| crystal | symmetry | system | functional | remark | E_surf [J m-2] |
|---|---|---|---|---|---|
| BaMgS₂ | Pnma | (001) surface, 13.8-Å-thick slab | HISS | doubtful: it includes the strain energy of another functional's geometry | 0.64 |
| AgCu₃ | R3̄m | (112̄0) surface, 5.3-Å-thick slab | PET-OMat-S (machine-learned potential) | - | 1.23 |
| CuGe₂As₃ | Imm2 | (010) surface, 11.8-Å-thick slab | PET-OMAD-S (machine-learned potential) | - | 0.68 |
| IrNiSi₄ | R3̄m | (112̄0) surface, 5.9-Å-thick slab | DFT-r2SCAN | - | 1.49 |
| Ba2NiN2 | I4/mmm | (001) surface, 18.9 Å film | SevenNet-0 (machine-learned potential) | - | 0.41 |
| V₂WFe | Fm3̄m | (110) surface, 10.4-Å-thick slab | DFT-r2SCAN | doubtful: the reference from which the result counts may be unsound | 2.46 |
| Nb2SC MAX phase | P63/mmc | (11-20) surface, 6.5 Å film | PET-OMat-S (machine-learned potential) | - | 1.84 |
| In₃Cu₂Co₂Sb₃ | P3m1 | (112̄0) surface, 4.1-Å-thick slab | DFT-r2SCAN | doubtful: it includes the strain energy of another functional's geometry | 0.73 |
| InGeTe₃ | P2₁/m | (010) surface, 4.2-Å-thick slab | PET-OMAD-S (machine-learned potential) | - | 0.21 |
| Mg₃Hf₂ | R3̄m | (112̄0) surface, 6.3-Å-thick slab | DFT (LDA) | doubtful: it includes the strain energy of another functional's geometry | 1.45 |
| Co₅Pd₃ | R3m | (112̄0) surface, 5.2-Å-thick slab | DFT-PBEsol | - | 2.17 |
| tantalum(IV) oxide | P2₁/c | (010) surface, 7.2-Å-thick slab | DFT-PBEsol | - | 1.22 |
| La₂Pt₃NiIn₂ | P3m1 | (112̄0) surface, 11.4-Å-thick slab | optB88-vdW | doubtful: it includes the strain energy of another functional's geometry | 1.20 |
| ordered Cd₀.₂Hg₀.₈Se₀.₄Te₀.₆ | I4̄m2 | (100) surface, 6.8-Å-thick slab | DFT-PBEsol | - | 0.22 |
| Sc₂CS | P6₃/mmc | (112̄0) surface, 5.1-Å-thick slab | DFT-PBEsol | - | 1.98 |
| NbNi₃ | R3̄m | (0001) surface, 6.4-Å-thick slab | HSE12 | doubtful: it includes the strain energy of another functional's geometry | 2.39 |
| TiVGe | P4/nmm | (001) surface, 14.0-Å-thick slab | DFT-PBEsol | - | 2.15 |
| lithium hexafluorogermanate | P4₂/mnm | (100) surface, 9.2-Å-thick slab | DFT-HSE06 | - | 0.79 |
| Ti₂RhNiSb₂ | R3m | (112̄0) surface, 6.3-Å-thick slab | DFT-r2SCAN | doubtful: it includes the strain energy of another functional's geometry | 1.39 |
| molybdenum hemicarbide | R3̄m | (112̄0) surface, 10.4-Å-thick slab | PET-OMat-S (machine-learned potential) | - | 2.88 |
| Pd4Cu5 | Immm | (010) surface, 8.0 Å film | DFT-HSE06 | doubtful: it includes the strain energy of another functional's geometry | 1.66 |
| Nb3MoCN2 | Immm | (100) surface, 4.4 Å film | HISS | doubtful: it includes the strain energy of another functional's geometry | 1.77 |
| AuAl | Pnma | (010) surface, 3.5-Å-thick slab | r²SCAN+SOC | - | 1.21 |
| K₂MnCl₄Br₂ | I4/mmm | (101) surface, 5.7-Å-thick slab | DFT-PBEsol | - | 0.07 |
| CrRu₃ | P6̄m2 | (112̄0) surface, 5.3-Å-thick slab | DFT-PBEsol | - | 3.40 |
| titanium monoboride | Pnma | (110) surface, 6.8-Å-thick slab | DFT-PBEsol | - | 3.48 |
| VW₈ | I4/mmm | (100) surface, 18.8-Å-thick slab | MACE-MPA-0 (machine-learned potential) | - | 4.17 |
| Zr₂TiAl₃ | P6₃/mmc | (101̄0) surface, 4.7-Å-thick slab | HSE03 | doubtful: it includes the strain energy of another functional's geometry | 1.71 |
| Fe2AlSi | P4/mmm | (110) surface, 3.9 Å film | MACE-MPA-0 (machine-learned potential) | - | 1.74 |
| rutile VO2 | P42/mnm | (100) surface, 4.5 Å film | DFT (LDA) | doubtful: it includes the strain energy of another functional's geometry | 1.15 |
| RuPt₈ | I4/mmm | (110) surface, 11.7-Å-thick slab | DFT-r2SCAN | - | 1.93 |
| U2Ru2Sn | P4/mbm | (100) surface, 3.7 Å film | MACE-MPA-0 (machine-learned potential) | - | 1.50 |